Calculated properties

When vanadium (V, which isn't a vacancy) on Cu's site in Cu in Fm-3m is calculated with DFT-r2SCAN, the local moment of the impurity atom is 2.0 Bohr magnetons and the change in total magnetic moment due to the defect is 2.8 Bohr magnetons.
When bis(ethylcyclopentadienyl)ruthenium adsorbed on a full inhibitor layer of 3-hexyne (bound by hexyne + H* → C6H11*; 3.0 per nm²), less one molecule per cell, on hydroxylated ZrO2(-111) in the monoclinic phase, with 4.5 bridging OH/nm² (1.33 nm² supercell, gas pressure 10 Pa) is calculated with transition-state theory on ωB97M-V//r2SCAN+rVV10 (remark: not checked against measurements; the reference layer relaxed to a lower form; with estimated vibrations), the base-10 logarithm of the equilibrium fractional coverage of the intact adsorbate at 250 °C, without reactions is -5.9.
We ran LC-ωPBE-D3(BJ)/SMD//B3LYP-D4 on the oxidation of the Ge–Si bond in the SiGe cluster model GeH(GeH3)(SiH3)-SiH3 by H2O2 in aqueous solution (3 extra explicit H2O, [etchant] = 1 M, multistep oxidation pathway) (remark: this method missed its lab check; no saddle was found, so a constrained structure stands in for it) and found that its Gibbs energy of the first transition state relative to the separated reactants (Si-O forms, Ge-Si breaks and 2 H transfers, 25 °C) is 134.8 kJ/mol.
When the reaction CCHCHCHC* → CHCHCHC* + C* on Rh(111) precovered with 4.0 N per nm² (1.01 nm² cell) is calculated with rev-vdW-DF2, the C···C distance in the TS, breaking bond is 2.38 Å, the imaginary frequency of the transition state (magnitude, rigid slab) is 124 1/cm, the q_Bader(ads) at the TS is -0.63 e and the ZPE correction to the forward barrier is -0.06 eV.
We ran r2SCAN + harmonic transition-state theory on H_{i} diffusion in ditantalum carbide in P-3m1, #164 (excluding tunneling effects, along an unspecified direction) (remark: not checked against measurements) and found that its diffusion coefficient ratio D(²H)/D(¹H) at 100 °C is 0.86, its diffusion coefficient ratio D(²H)/D(¹H) at 400 °C is 0.82 and its diffusion coefficient ratio D(²H)/D(¹H) at 800 °C is 0.77.
We ran r2SCAN+rVV10 on Cu_4 cluster on the clean RuAl(110) surface (unreacted with the surface) (remark: this method missed its lab check; the program warned about an electronic state; the slab's magnetism may be an artefact) and found that its energy of the heaped or upright form less the flat-lying form is 1.15 eV.
We ran DFT (LDA) on Ge-doped m-Hf0.5Zr0.5O2 (P21/c), 6.25 cat% Ge (fully relaxed, single Hf15Zr15Ge2O64 SQS) (remark: not checked against measurements) and found that its relative energy with respect to the ferroelectric Pca2_1 phase is -40.2 meV per formula unit.
We ran PBEsol + transition-state theory with r2SCAN vibrations on titanium trialuminide in I4/mmm, #139 (off-stoichiometric, +0.2 at.% Al, Strukturbericht D0_22) (remark: the same calculation in r2SCAN missed its lab check on diffusion in compounds; a lower path may exist) and found that its diffusion activation energy Q in the c direction at 300 °C for net transport of entire formula units (not tracer diffusion) is 4.59 eV, its log10[Df.u. (cm² s⁻¹)] for net mass transport, not tracer diffusion, at 100 °C, ∥ c is -62.9, its log10[Df.u. (cm² s⁻¹)] for net mass transport, not tracer diffusion, at 300 °C, ∥ c is -41.3 and its log10[Df.u. (cm² s⁻¹)] for net mass transport, not tracer diffusion, at 400 °C, ∥ c is -35.3.
We ran DFT-r2SCAN on an O atom (bonded to 3 In; 3.17 Å from the defect) at interstitial H (charge -1; as H on metal; nearest metals In at 1.9 Å, In at 2.1 Å, In at 3.6 Å, In at 3.7 Å and In at 3.8 Å) in amorphous In-Zn-O with In:Zn = 2:1 (remark: such values missed their lab check; a learned potential made the glass; usually not the lowest form at this charge) and found that its C_Q (e²qQ/h) of ¹⁷O is 5.12 MHz and its quadrupolar asymmetry is 0.68.
We ran r2SCAN with HSE06 band edges on In on Ta's site in ferroelectric LiTaO3 in R3c (with the pure elements as reservoirs) (remark: not checked against measurements) and found that its midgap formation energy is 6.44 eV and its thermodynamically stable charge state at EF = E_VBM + Eg/2 is -2 e.
We ran CCSD(T)//ωB97X-D3(BJ) on the gas-phase dissociative ionization e⁻ + Ag(PH3) → Ag⁺ + PH3 + 2 e⁻ (remark: not checked against measurements) and found that its thermodynamic threshold energy at 0 K is 7.74 eV.
We ran RPBE on the Σ29 (730)[001] symmetric tilt grain boundary in bcc Fe (remark: the same calculation in r2SCAN missed its lab check) and found that its grain boundary energy is 1.662 J m-2.